At the DFT-PBEsol level, gallium antimonide (GaSb) shows a lattice constant a of 6.112 Å, a density of 5.570 g/cm³ and a mean distance to the nearest neighbour of 2.647 Å. Experimentally, it has a = 6.09 Å (single crystal, 300 K) and a density of 5.613 g/cm³ (zincblende).